First-principles data

stannite Cu2CdSnSe4 (I-42m), +6.75% shear strain between [100] and [001] by r2SCAN -> elastic strain energy 10.55 meV per atom, shear stress σs 2.041 GPa
SiH4 (I-43m), -1.6% biaxial strain in the (111) plane by MACE-MPA-0+D3(BJ) (machine-learned potential) -> elastic strain energy 0.242 meV per atom, average in-plane stress (tensile positive) -0.206 GPa
21H-SiC (P3m1), -3% biaxial strain in the (0001) plane by r2SCAN+D3(BJ) -> elastic strain energy 39.00 meV per atom, average in-plane stress (tensile positive) -21.56 GPa
orthorhombic Ta7W (Cmmm), +2% strain along [100], no Poisson relaxation by EAM (force field) -> elastic strain energy 6.038 meV per atom, tension-positive uniaxial stress 5.433 GPa
rhombohedral ordered Hg0.6Zn0.4S (R3m), biaxially strained by +1% in the (11-20) plane by r2SCAN -> elastic strain energy 1.476 meV per atom, average in-plane stress (tensile positive) 1.059 GPa
cubic MgAu2Ga (Fm-3m), biaxially strained by +1.6% in the (001) plane by r2SCAN (remark: doubtful: the k-mesh, or the interpolation on it, may be too coarse) -> elastic strain energy -1.197 meV per atom, average in-plane stress (tensile positive) -0.338 GPa
TiWMn (I4mm), -1% biaxial strain in the (110) plane by mBEEF (remark: doubtful: the reference from which the result counts may be unsound) -> elastic strain energy 6.187 meV per atom, average in-plane stress (tensile positive) -2.217 GPa
tetragonal HfFeBC (P4/nmm), (001) plane strained biaxially by +4.5%, remaining dimensions unchanged by PET-OMat-S (machine-learned potential) (remark: not the ground state) -> elastic strain energy 65.07 meV per atom, average in-plane stress (tensile positive) 20.06 GPa